DFT results

compound, space group, theory, remark, E_form [eV per atom]
Y2HfSiO7, "Cm, monoclinic", r2SCAN, doubtful: it includes the strain energy of another functional's geometry, -3.7
NaLiTa2O6, "R3, rhombohedral", PBE, doubtful: it includes the strain energy of another functional's geometry, -2.6
Li2ZrSO6, R3, TPSS, doubtful: it includes the strain energy of another functional's geometry, -1.9
Ta5HfN6, "P-62m, hexagonal", rSCAN, doubtful: it includes the strain energy of another functional's geometry, -1.5
CuPt-ordered In2AsSb, -, r2SCAN, -, -0.3
Mg2SnSiO6, R3, r2SCAN+rVV10, -, -2.7
HfZrTi2N4, "C2/m, monoclinic", SevenNet-l3i5 (machine-learned potential), -, -1.7
Ag3FeNi2O6, "C2/m, monoclinic", PBE+U, -, -0.9
Pb2Mg3As2O2, "I4/mmm, tetragonal", MACE-MPA-0 (machine-learned potential), -, -1.0
InAlO3, "R3c, rhombohedral", rSCAN, doubtful: it includes the strain energy of another functional's geometry, -2.6
IrAg3N, Pm-3m, SevenNet-0 (machine-learned potential), -, 1.1
Y2Ni3Si5, "Ibam, orthorhombic", PBE, -, -0.8
CoNi2Si6, "I4/mmm, tetragonal", PW91, -, -0.4
Sc2AuCdGe2, Pmm2, PBE, doubtful: it includes the strain energy of another functional's geometry, -0.5
PbPd3S4, "Pmmm, orthorhombic", PBEsol, doubtful: it includes the strain energy of another functional's geometry, -0.3
Sc3InGa2N6, C2/c, PBEsol, -, -1.0